compound	space group	functional	result
trichlorobiphenyl (C12H7Cl3)	P-1, no. 2	r2SCAN+rVV10	valence-band separation E_v1 − E_v2 0.03 eV
Zr3FeIr2	Cmmm, no. 65	r2SCAN	magnetic moment at the Fe site 2.03 Bohr magnetons
CaPdSn3	I4mm, no. 107	r2SCAN	Bader volume averaged over Ca sites 16.5 Å3; Bader volume averaged over Pd sites 25.3 Å3; Bader volume averaged over Sn sites 28.6 Å3
Tl6TeS2	P31m, no. 157	r2SCAN+rVV10	electron band mass 0.66 m₀
Cs8Au3I4	C2/m, no. 12	r2SCAN+rVV10 shifted to the HSE06 gap	index of refraction at 589 nm for light polarized 13° from the c-axis 1.79; index of refraction along b at a wavelength of 589 nm 1.82; real part of the refractive index at 589 nm with the electric field 57° off the a axis 1.85
Zn3ScGaO6	R3m, no. 160	HSE06	calculated VBM–CBM gap 3.4 eV
NH4AlF4	P42/mbc	HSE06	calculated direct band gap 9.45 eV; calculated band-gap energy (incl. SOC) 9.44 eV
Ag2CdSnTe3S	Cm, no. 8	r2SCAN+rVV10 shifted to the HSE06 gap	long-wavelength index of refraction 3.08; high-frequency dielectric constant 9.51; RI at 589 nm 3.14; optical birefringence (λ → ∞) 0.160; optical birefringence at 589 nm 0.774; absorption threshold for vertical transitions at α = 1 μm⁻¹ 0.71 eV